{"compound": "orthorhombic SrNi2ZnF8", "space_group": "Cmmm, no. 65", "system": "point defect S_F (next to 2 Ni and 1 Zn), 1 of 32 replaced", "method": "HSE06", "net spin moment of the cell [μB]": 17, "largest spin moment on one atom [μB]": 1.807}